{"formula": "AlGa₃In₃BN₈", "sg": "Cm", "xc": "DFT (PBE)", "electron band mass [m_e]": 0.12}
{"formula": "WSnO₅", "sg": "Pm", "xc": "rSCAN", "remark": "doubtful", "electron band mass [m_e]": 1.74}
{"formula": "ScInN2", "sg": "Pmmn", "xc": "DFT (PBE)", "electron band mass [m_e]": 0.22}
{"formula": "ZnMgI₄", "sg": "P2/m", "case": "free-standing 2D crystal, layer count 1", "xc": "PBEsol+D3(BJ)", "electron band mass [m_e]": 0.67}
{"formula": "AgNa₃F₄", "sg": "Pm3̄m", "xc": "PBE+D3(BJ)", "electron band mass [m_e]": 0.50}
{"formula": "In₂SeS", "sg": "R3m", "xc": "r2SCAN+D4", "electron band mass [m_e]": 0.15}
{"formula": "ZnMg₄O₅", "sg": "Immm", "xc": "DFT (PBE)", "electron band mass [m_e]": 0.32}
{"formula": "ScNaRbCsF₆", "sg": "F4̄3m", "xc": "DFT (r2SCAN)", "remark": "doubtful", "electron band mass [m_e]": 7.48}
{"formula": "CdMgCl₄", "sg": "C2/m", "xc": "PBE+D3(BJ)", "electron band mass [m_e]": 0.45}
{"formula": "Pb3O4", "sg": "P42/mbc", "xc": "optB86b-vdW", "electron band mass [m_e]": 0.37}
{"formula": "Ga₃AlCd₂S₈", "sg": "C2", "xc": "mBJ", "electron band mass [m_e]": 0.31}
{"formula": "HfZrTi6O16", "sg": "Pmmm", "xc": "LDA+U", "remark": "doubtful", "electron band mass [m_e]": 1.01}
{"formula": "Al₈AsP₃Sb₄", "sg": "R3m", "xc": "DFT (PBEsol)", "electron band mass [m_e]": 0.18}
{"formula": "ZrSSe", "sg": "P3m1", "case": "free-standing 2D crystal, 2-layer stack", "xc": "PBE+D3(BJ)", "electron band mass [m_e]": 0.42}
{"formula": "B₂O₃", "sg": "R3̄c", "case": "free-standing 2D crystal, 4-layer stack", "xc": "r2SCAN+rVV10", "electron band mass [m_e]": 0.58}
{"formula": "ZnMg₃Cd₄Se₃Te₅", "sg": "Pm", "xc": "DFT (PBEsol)", "electron band mass [m_e]": 0.10}
{"formula": "ZrHfSc₃YO₁₀", "sg": "Cm", "xc": "DFT (r2SCAN)", "electron band mass [m_e]": 2.84}
{"formula": "r-BN", "case": "free-standing 2D crystal, 4-layer stack", "xc": "vdW-DF2", "electron band mass [m_e]": 0.52}
{"formula": "AlGaInP₃", "sg": "Imm2", "xc": "DFT (PBE)", "electron band mass [m_e]": 0.13}
{"formula": "LiNaAg2O2", "sg": "C2/c", "xc": "DFT (PBE)", "electron band mass [m_e]": 1.05}
{"formula": "Li₄Cl₃Br", "sg": "C2/m", "xc": "DFT (PBE)", "electron band mass [m_e]": 0.44}
{"formula": "Cu2InAlO4", "sg": "P-3m1", "xc": "PBE+D3(BJ)", "electron band mass [m_e]": 0.50}
{"formula": "Nb2O5", "sg": "P21/m", "case": "sheet, 2 layers", "xc": "PBE+D3(BJ)", "electron band mass [m_e]": 0.73}
{"formula": "Cd₄TeSe₂S", "sg": "P4̄2m", "xc": "DFT (PBEsol)", "electron band mass [m_e]": 0.05}